Cu3AgP8 [Pc]
functional: HSE
phonon thermal conductivity along a at 300 K from the BTE with HSE06 force constants: 0.47 W/m·K
HSE06-BTE κl ∥ b at 300 K: 0.55 W/m·K
BTE-predicted c-direction phonon thermal conductivity κph at 300 K in HSE06: 0.93 W/m·K
phonon mean-free-path at a normalised accumulated thermal conductivity of 0.5 at 300 K (Peierls–Boltzmann equation, HSE06): 2.5 nm
isotopically pure mean κL at 300 K (HSE06, BTE): 0.60 W/m·K
relative weight of the four-phonon channel in the scattering of phonons that carry heat, from HSE06-based Boltzmann transport at 300 K: 17.0 %